DFT results

When CaKRbH4 (No. 107) is calculated with OFR2, the calculated band gap is 3.58 eV.
When PtPdNb (No. 107) is calculated with r2SCAN meta-GGA (remark: doubtful: differences from other cells or methods may come from unequal k-meshes, smearings or other settings; without LO-TO splitting), the top zone-centre optical mode is 200 1/cm.
When Pt8Ti (No. 139) is calculated with r²SCAN+SOC, the heat of formation is -0.46 eV per atom.
When CaPdAg4 (F-43m) is calculated with SCAN+rVV10, the heat of formation is -0.19 eV per atom.